Calculations on the N_i-Fe_Ga complex in GaN (charge +1, spin 5/2, about C1 symmetry, nucleus: Ga with 4 N at 1.90 to 2.01 Å, 3.47 Å from the atom with the most spin) with HSE06 hybrid DFT (remark: a state with opposed spins is lower; not HSE06's ground state) yield a ⁶⁹Ga quadrupolar coupling constant CQ of 51.1 MHz, an asymmetry parameter of the electric-field-gradient (EFG) tensor of 0.21, a N↑ − N↓ in the atom's Voronoi cell of 0.035 electrons, a net s-electron spin within the atom's projector augmented-wave sphere of 0.006 electrons, a p-orbital spin population in the atom's PAW sphere of 0.031 electrons and an atomic d spin population ρd (PAW sphere) of 0.007 electrons.